Calculated properties

Within ωB97M-V//ωB97X-D3(BJ), the gas-phase dissociation Co(NMe2)⁺ → Co + NMe2⁺ (rearranged) (remark: not checked against measurements) is found to have a dissociation energy at 0 K of 1.44 eV.
The band of the symmetric N-H stretch of weakly hydrogen-bonded NH2 bonded to Hf (one mode per cell) at the reacting site before the step N-H* + N-Hf(NH2)3* → (N)2Hf(NH2)2* + NH3 (earlier: HfCl4 binds at N-H and loses Cl as HCl, then NH3 replaces the grafted group's Cl with NH2, releasing HCl (three times)) on NH2/H-terminated AlN(10-10) (one NH2 on each surface Al, one H on each surface N) (supercell cross-section 0.9 nm²) was studied in PBEsol (remark: not checked against measurements; another conformer than in r2SCAN+rVV10; rough, from few k-points), where its infrared intensity (per cell, summed over both in-plane directions) equals 290 km/mol.
a Se vacancy with added 2 F near the interface of amorphous Al2O3 on monolayer WSe2 (defect depth 1.6 Å from interface 1, host monolayer WSe2) was studied in HSE06+D3(BJ) (remark: one site in one model), where its net spin moment (charge state 0) equals 0.00 μB.
Within r2SCAN+rVV10, an M-phase (P21/c) HfO2 (011) film with 8 layers of metal ions and vacuum on both sides (both surfaces substituted, each with 1 × (3 O → 2 N) per 37 Å²) (remark: not checked against measurements; the k-mesh can miss a band edge) is found to have an electron affinity (mean of both faces) of 1.54 eV.
An O atom (bonded to 2 In and 1 Zn at 1.95 to 2.15 Å) in non-crystalline In-Zn oxide of metal composition In:Zn = 5:1 (defect-free, melt-quenched sample 7) was studied in HSE06 on r2SCAN geometries (remark: such values missed their lab check; a learned potential made the glass), where its quadrupole coupling C_Q of ¹⁷O equals -3.43 MHz.
C on Si's site next to Sb on Si's site in diamond cubic Si (Fd-3m) (net spin 1 μB at charge 0 and 0 μB at charge -1) was studied in r2SCAN (remark: one charge would lose its carrier to a band; from an extrapolated curve; such barriers missed their lab check, and real ones can be far lower), where its Marcus capture barrier (electron capture at charge 0) equals 0.08 eV, its classical capture barrier from the configuration-coordinate curves (hole capture at charge -1) equals 0.98 eV and its Marcus capture barrier (hole capture at charge -1) equals 0.89 eV.
Within rev-vdW-DF2, HCHO adsorbed on Rh(111) precovered with 1.9 (Cp) per nm² (1.57 nm² cell) is found to have a shortest bond from adsorbate C to surface Rh of 2.07 Å, a shortest bond from adsorbate O to surface Rh of 2.17 Å, a C-H bond length within the adsorbate of 1.10 Å and a C-O bond length within the adsorbate of 1.39 Å.
the decomposition of chemisorbed or physisorbed RuO3 to surface-bound RuO2 and O on Al/Ru-terminated RuAl(110) was studied in rev-vdW-DF2 (remark: this method puts whole depositions too far uphill), where its reaction energy (each species adsorbed separately) equals -0.71 eV.
Within ωB97M-V/C-PCM//B3LYP-D4 with no outer waters and a literature proton hydration energy, the aqueous half-reaction [Cu(C10H8N2)(H2O)4]²⁺ + e⁻ ⇌ [Cu(C10H8N2)(H2O)2]⁺ + 2 H2O (ligand, in any protonation state: 2,2′-bipyridine) (remark: the same calculation in ωB97M-V/SMD missed its lab check) is found to have a standard reduction potential vs SHE of 0.53 V.
a Si dangling bond (backed by three C) near the interface of nitrided SiO2 on the polar faces of 4H-SiC (0.7 Å into the 4H-SiC from interface 1, the Si face, (0001), of 4H-SiC against nitrided SiO2, total charge 0, reaction: Si-H + HCl → Si-Cl + H2) was studied in RPBE + transition-state theory with a kT/h prefactor (remark: one path at one site in one model; not checked against measurements), where its log10 of the zero-point-corrected forward rate per second (at 125 °C) equals 1.7 and its log10 of the zero-point-corrected forward rate per second (at 400 °C) equals 6.5.
A Ga atom (bonded to 4 O; 3.20 Å from the defect) at interstitial H (charge +1; as a hydroxyl; nearest metals Ga at 2.3 Å, In at 2.5 Å, Ga at 2.8 Å, In at 2.9 Å and Zn at 3.0 Å) in amorphous In-Ga-Zn oxide (In:Ga:Zn = 5:1:3) was studied in r2SCAN (remark: not checked against measurements; a learned potential made the glass; includes a lasting rearrangement of the glass; without the cell's charged background, about 0.2 eV higher per unit of positive charge; with the core hole its sign may differ), where its initial-state Ga 1s binding-energy shift (relative to its element's mean in the defect-free film) equals 0.12 eV and its initial-state Ga 1s binding-energy shift (relative to the same atom without the defect) equals 0.12 eV.
Within PBE0-D3(BJ)/SMD//B3LYP-D4, Si–O bond cleavage in Si(OH)F2-OSiH3 (a cluster model of SiO2) by F⁻ in aqueous solution (associative attack at 1 molar etchant, with 4 more water molecules included explicitly) (remark: this method missed its lab check; in ωB97M-V/SMD it lies below a neighboring minimum, so is no barrier from that side; the vibrations don't confirm a saddle) is found to have a Gibbs energy of the first transition state relative to the separated reactants (Si-F forms, 25 °C) of 16.9 kJ/mol.
An added Mg atom (bonded to 4 O at 1.93 to 2.02 Å; 4.1 Å into the amorphous InGaZnO4 from the interface) at Mg on Ga's site with added H (charge 0; 3.3 Å into the amorphous InGaZnO4 from the interface) in a stack of a-SiO2/a-InGaZnO4 stack (model 2) was studied in PBEsol ΔSCF on HSE06 geometries (remark: atoms' shifts narrowly missed their lab check; one small model of the interface), where its core-level Mg 2p binding energy (from the valence band maximum of amorphous InGaZnO4, calibrated to one measured line) equals 47.84 eV.
Within r2SCAN, an O atom (bonded to 2 Ga and 1 Zn at 1.83 to 1.98 Å) (the lower in coupling of 2 such) in non-crystalline Ga-Zn oxide of metal composition Ga:Zn = 1:1 (defect-free, melt-quenched sample 6) (remark: such values missed their lab check; a learned potential made the glass) is found to have a quadrupole coupling C_Q of ¹⁷O of 4.82 MHz and a field-gradient asymmetry η of 0.37.
Within r2SCAN+rVV10, rs-GaN with 25 cation% Zn and 8.33 cation% Mo (0 GPa, Ga32Zn12Mo4N48 quasirandom supercell, single configuration) is found to have an effective coordination number of N of 5.4 and a mean bond length of N of 2.102 Å.
the gas-phase ligand exchange Ru(C2H5)Cp(CO)2 + TiCl4 → RuCpCl(CO)2 + Ti(C2H5)Cl3 was studied in transition-state theory with Eckart tunneling on ωB97M-V//ωB97X-D3(BJ) (remark: not checked against measurements), where its log10 of the reaction probability per collision (100 °C, high-pressure limit) equals -22.5, its log10 of the reaction probability per collision (200 °C, high-pressure limit) equals -19.0, its log10 of the reaction probability per collision (300 °C, high-pressure limit) equals -16.7 and its log10 of the reaction probability per collision (400 °C, high-pressure limit) equals -15.1.
Within BEEF-vdW on rescaled rev-vdW-DF2 geometries, Zn_Cu in Cu(100) (site depth 3.6 Å) (remark: the same calculation in rev-vdW-DF2 missed its lab check on pure metals) is found to have a substitution energy (Zn taken from solid Zn, Cu returned to solid Cu) of -0.24 eV and a segregation energy (from the like site 5.4 Å deep, negative if this site is favored) of 0.00 eV.
An ordered monolayer of the phosphonic acid C6H7O3P (R-PO(OH)2 → RPO3* + H2, R = phenyl) on unmodified nickel (111) (molecular coverage 3.85 nm⁻², 2 per periodic cell) was studied in rev-vdW-DF2 (remark: this kind of calculation missed its lab check; such changes were mostly too negative), where its change in work function on coating equals -1.31 eV.
Within rev-vdW-DF2//r2SCAN+rVV10, the reaction O-Hf(C5H5)(NMe2)2* + H2O → O-Hf(C5H5)(NMe2)(OH)* + HNMe2 (co-reactant's ligand exchange; following O-H* + HfCp(NMe2)3 → O-Hf(C5H5)(NMe2)2* + HNMe2; the grafted Hf is bonded to two O and one OH of the surface) on hydroxylated monoclinic ZrO2(001) with 7.5×10¹⁴ cm⁻² bridging OH groups (periodic surface cell, 1.07 nm²) (remark: not checked against measurements) is found to have an adsorption energy before reaction (negative if bound) of -0.82 eV, a reaction energy (from the separated reactants to the separated products) of -0.57 eV, a reaction energy (from the separated reactants to the separated products, at the best site found) of -1.18 eV, a reaction energy (from the separated reactants to the adsorbed products, before desorption) of -0.55 eV and a desorption energy of the gaseous product of -0.01 eV.
Within rev-vdW-DF2//r2SCAN+rVV10, the reaction O-H* + SiMe4 → O-SiMe3* + CH4 (first ligand exchange) on a-SiO2 surface with an areal OH density of 4.1 × 10¹⁴ cm⁻² (slab area 1.45 nm² per cell) (remark: r2SCAN+rVV10 missed its lab check on barriers; one patch of a glass that a learned potential made; the reference surface relaxed to a lower form) is found to have an activation barrier (from the adsorbed state) of 1.38 eV, a transition-state energy (relative to the separated reactants) of 0.79 eV, a reverse barrier (from the adsorbed products) of 2.49 eV and an overall barrier (largest rise from any state to a later one, desorption included) of 1.38 eV.
the gas-phase ligand exchange SiHCl3 + GeH4 → SiH2Cl2 + GeH3Cl was studied in PW6B95-D3(BJ)//ωB97X-D3(BJ) (remark: not checked against measurements), where its reaction enthalpy at 298 K equals 27.0 kJ/mol.
Within rev-vdW-DF2 on r2SCAN+rVV10 geometries, the reaction Si-O + NH3 → Si-NH2 + H-O of one molecule with one Si-O bond in vitreous HfSiO4 (single 1.6 Å bond picked for low TS energy, attacked Si 4-fold coordinated by O, leaving O 2-fold coordinated by Si, bond angle at that O 130°) (remark: barely checked against measurements; a learned potential made the glass; other bonds change too; probably about 0.2 eV too low, to judge by coupled cluster on molecules; the search is unsure in glasses with a metal; includes the molecule's move from another atom, where it may react more easily; the attacked bond doesn't fully break) is found to have an activation barrier (from the molecule's lowest state beside the bond) of 1.46 eV.
A Zn atom (bonded to 5 O; 3.51 Å from the defect) at interstitial H (charge -1; as a hydroxyl; nearest metals Zn at 2.5 Å, Zn at 2.7 Å, In at 2.8 Å, In at 2.8 Å and In at 3.0 Å) in non-crystalline In-Zn oxide of metal composition In:Zn = 1:1 was studied in HSE06 on r2SCAN geometries (remark: such values missed their lab check; a learned potential made the glass; it may ionize in a larger cell; metals trap two of the electrons, and in HSE06 such forms are almost never as stable as charge +1), where its quadrupole coupling C_Q of ⁶⁷Zn equals 21.9 MHz.
ZnO (P63mc) (wurtzite structure, under a constant hydrostatic pressure of 4 GPa, in shear on (0001) along [1-100], other stresses relaxed, stress and strain counted from the hydrostatic state) was studied in RPBE, where its true shear stress (at 1.4% shear strain) equals 0.49 GPa, its true shear stress (at 3.5% shear strain) equals 1.22 GPa, its true shear stress (at 7% shear strain) equals 2.40 GPa, its true shear stress (at 10.5% shear strain) equals 3.51 GPa, its true shear stress (at 14% shear strain) equals 4.52 GPa and its true shear stress (at 17.5% shear strain) equals 5.41 GPa.
substitutional Cl at the O site in amorphous InGaZnO4 (original O-site coordination: 1 Ga + 2 Zn at 1.83, 1.93 and 1.96 Å, respectively) was studied in DD-PBE0 (remark: a learned potential made the glass; not checked against measurements; one site in one model; includes a lasting rearrangement of the glass), where its Fermi level, counted upwards from the conduction band minimum, at which the ion takes two electrons and parts into a neutral O vacancy and a distant ion (charge +1) equals 0.82 eV.
A gain peak (mostly the umbrella of CH3 bonded to C) in the infrared difference spectrum (after less before, reacting groups only, field normal to the surface, 20 cm-1 line width) of the step SiH3(NiPr2) → SiH3* + NiPr2* on Ru(0001) (clean) (supercell cross-section 1.0 nm²) was studied in r2SCAN+rVV10 (remark: such values missed their lab check in r2SCAN+rVV10; the product may have lower forms), where its harmonic wavenumber equals 1372 cm-1.
The reaction H2(g) + F* → H* + HF(g) (exchange with a surface group; the two bonds swap partners) at a surface Ge atom on F-terminated Ge(001)-(2×1) (periodic surface cell, 2.56 nm²) was studied in r2SCAN+rVV10, where its length of the new H-Ge bond in the product equals 1.53 Å.
gaseous Ti(C17H29)(C7H7) (C17H29 has SMILES CC(C)(C)c1cc(C(C)(C)C)[c-](C(C)(C)C)c1, C7H7 has SMILES C1=CC=C[CH-]C=C1) (from the crystal with space group P21/c, 4 formula units per primitive cell, hypothetical packing copied from the Zr analogue) was studied in r2SCAN on geometries relaxed in each spin, where its energy of the S = 1 state relative to the S = 0 state equals 95 kJ/mol.
ZrCl4 adsorbed at the bare (001) facet of anatase-phase TiO2 (non-dissociative adsorption, θ = 0.78 nm⁻²) was studied in r2SCAN+rVV10 (remark: the real surface's reconstruction is left out; the surface is metastable, as it has a lower form; a bond of the surface opens), where its shortest bond from adsorbate Cl to surface Ti equals 2.34 Å, its shortest bond from adsorbate Zr to surface O equals 1.99 Å and its largest change in Zr-Cl bond length on adsorption equals 0.356 Å.
Vanadium (V, which isn't a vacancy) on La's site in hexagonal La2O3 (P-3m1) (net spin 0 μB at charge +2 and 1 μB at charge +1) was studied in HSE06 (remark: the host also self-traps holes; such energies were too low in their lab check), where its vertical emission energy if radiative (hole capture at charge +1) equals 1.12 eV and its vertical photoionization energy (hole release from charge +2) equals 3.93 eV.
An Au dopant on an In site in ordered In0.5Al0.5P (P-4m2, no. 115) was studied in r2SCAN with HSE06 band edges, where its zero phonon line (hole capture at charge -2) equals 1.33 eV, its relaxation energy (hole capture at charge -2) equals 0.14 eV, its mean phonon energy (hole capture at charge -2) equals 36 meV, its lower bound on the Huang Rhys factor (hole capture at charge -2) equals 3.9, its classical barrier to nonradiative capture (hole capture at charge -2) equals 2.52 eV and its emission width at 300 K (hole capture at charge -2) equals 0.22 eV.
Within r2SCAN-D4//ωB97X-D3(BJ), the gas-phase oxidative addition Mo(EtCp)2 + H2O → MoH(EtCp)2(OH) (remark: the same calculation in ωB97M-V missed its lab check on activation energies) is found to have an activation enthalpy at 298 K (from separated reactants, singlet path) of 30.6 kJ/mol.